We ran DFT-PBE on NOTi₂ (P4/mmm) and found that its K_0 is 251 GPa.